{"formula": "monoclinic Cs₂HfF₄Cl₂", "sg": "C2/m, #12", "case": "neutral missing F atom, periodic cell with 36 atoms", "xc": "PBEsol", "remark": "doubtful: differences from other cells or methods may come from unequal k-meshes, smearings or other settings", "largest atomic spin magnetic moment [μB]": 0.188}
{"formula": "trigonal BaAuP", "sg": "P-3m1, #164", "xc": "r2SCAN", "lattice constant a [Å]": 4.427, "cell length c [Å]": 9.115}
{"formula": "trigonal LaIrCoO₆", "sg": "P312, #149", "case": "(11-20) face, film thickness 10.1 Å", "xc": "r2SCAN", "remark": "doubtful", "surface energy per unit area [J m-2]": 1.26}
{"formula": "orthorhombic FeCo₃B₄", "sg": "Cmc2₁, #36", "xc": "PET-OMat-S (machine-learned potential)", "formation energy per atom [eV atom⁻¹]": -0.36}
{"formula": "tetragonal YZn₂Ga₂", "sg": "P4/nmm, #129", "case": "(100) face, film thickness 8.1 Å", "xc": "HSE06", "remark": "doubtful: it includes the strain energy of another functional's geometry", "surface energy per unit area [J m-2]": 1.19}
{"formula": "rhombohedral Mn₃Ga₄", "sg": "R-3m, #166", "case": "(0001) face, film thickness 6.5 Å", "xc": "r2SCAN", "remark": "doubtful: it includes the strain energy of another functional's geometry", "surface energy per unit area [J m-2]": 1.27}
{"formula": "orthorhombic Au₄ZnGe", "sg": "Fddd, #70", "xc": "HSEsol", "N(E) within ~0.4 eV of EF [states/eV per atom]": 0.307}
{"formula": "NbVMo3", "sg": "Cmcm", "xc": "r²SCAN+rVV10", "formation energy per atom [eV atom⁻¹]": -0.11}
{"formula": "cubic Ta₃Al₂C", "sg": "P4₁32, #213", "case": "Si substituting for C, 1 of 4 replaced", "xc": "PBEsol", "energy of substitution [eV]": 2.55}
{"formula": "hexagonal PdAg", "sg": "P-6m2, #187", "case": "(11-20) face, film thickness 4.2 Å", "xc": "PBEsol", "surface energy per unit area [J m-2]": 1.61}
{"formula": "orthorhombic ordered In₀.₄Al₀.₆P₀.₆As₀.₄", "sg": "Imm2, #44", "xc": "LDA", "remark": "doubtful: it includes the strain energy of another functional's geometry", "formation energy per atom [eV atom⁻¹]": -0.41}
{"formula": "orthorhombic Ni₂SnSb", "sg": "Pbcm, #57", "xc": "PET-OMat-S (machine-learned potential)", "bulk modulus K [GPa]": 113}
{"formula": "Cu4GaTe5", "sg": "R3m", "case": "(11-20) surface, 8.3 Å film", "xc": "MVS", "calculated energy band gap [eV]": 0.00}
{"formula": "zinc-blende mercury selenide", "sg": "F-43m, #216", "case": "Sn substituting for Se, 6.25% Sn doping", "xc": "PBEsol", "remark": "doubtful: the moment doesn't fit the electron count, so bands are partly filled on this k-mesh", "cell spin magnetic moment [μB]": 0.962, "largest atomic spin magnetic moment [μB]": 0.120}
{"formula": "tetragonal IrPt₈", "sg": "I4/mmm, #139", "case": "(001) face, film thickness 7.8 Å", "xc": "r2SCAN", "workfunction [eV]": 5.70}
{"formula": "tetragonal Fe₂PdNi", "sg": "I4/mmm, #139", "case": "(100) face, film thickness 3.6 Å", "xc": "rMS-RPBEl", "N(E) within ~0.2 eV of EF [states/eV per atom]": 0.797, "near-EF spin polarization [%]": -62.83, "largest atomic spin magnetic moment [μB]": 3.117}